First-principles data

DFT (r2SCAN) run on GaKAsH (P3m1, #156) finished: E_form = -0.50 eV/atom
DFT (PBEsol) run on W2TaHf2N5 (P3m1, #156), lattice parameters set to Ti2TaW2N5 values finished: phonon resistivity ρph perpendicular to c at T = 300 K = 18.97 micro-ohm cm, phonon-induced electrical resistivity in the c direction at 300 K = 90.86 micro-ohm cm, dimensionless electron–phonon coupling λel-ph = 0.245, electronic mean free path at T = 300 K = 9.888 nm
hybrid DFT (HSE06) run on Ca8N2P2TeSe (Amm2, #38) (remark: doubtful: it includes the strain energy of another functional's geometry) finished: mixing energy relative to Ca4NPTe and Ca4NPSe in the Cmcm structure = 2.676 meV/atom
hybrid DFT (HSE06) run on Ag3CdPt6 (Pm, #6) finished: E_form = -0.12 eV/atom
DFT (r2SCAN) run on ordered In0.5Al0.5Sb (R3m, #160), +0.8% [11-20] uniaxial strain (remark: without LO-TO splitting) finished: top zone-centre optical mode = 319 1/cm
r2SCAN+rVV10 run on GeSiC2 (R3m), at 5 GPa finished: cell volume per atom = 11.3 A^3/atom
PET-OMat-S (machine-learned potential) run on Cu2HfMg (P4/mmm, #123) finished: elastic tensor component C44 = 48.14 GPa, Voigt-Reuss-Hill Poisson ratio ν_VRH = 0.319
DFT (PBEsol) run on ordered MgS0.5Te0.5 (I-42d, #122) finished: cell volume per atom = 27.4 A^3/atom
DFT (r2SCAN) run on Al2GaAs2Sb (Imm2, #44), +2.4% (010) biaxial strain finished: lowest ω_opt(Γ) (< 0 if imaginary) = 79.37 1/cm, orientation-averaged phonon thermal conductivity at 300 K = 30.22 W/(m K), directionally averaged lattice thermal conductivity at 300 K without isotope scattering = 30.78 W/(m K)
DFT (PBEsol) run on AlCu (Cmme, #67), lattice parameters set to AgAl values (remark: doubtful) finished: mean density of states in a window of roughly ±0.2 eV centred on EF = 0.343 states/eV per atom
DFT (LDA) run on K2Rb2CsH5 (C2/m, #12) finished: calculated minimum direct band gap = 2.121 eV
hybrid DFT (HSE06) run on Pr2Ti2O5S2 (I4/mmm) finished: largest local magnetic moment (spin contribution) = 1.924 μ_B
DFT (r2SCAN) run on Sn3Ni2 (P63/mmc, #194) (remark: without LO-TO splitting) finished: top zone-centre optical mode = 215 1/cm
AM05 run on PtAgRuTi (Pmmm, #47) finished: cell volume per atom = 14.7 A^3/atom
DFT (PBEsol) run on Ag2HgBr2I2 (P1) (remark: doubtful) finished: static εr = 9.2
DFT (PBEsol) run on AgTlSe (P4/nmm, #129) (remark: doubtful: the gap is so narrow that the bands may be inverted) finished: directional harmonic mean hole mass ⟨1/mh*⟩⁻¹ = 0.608 mₑ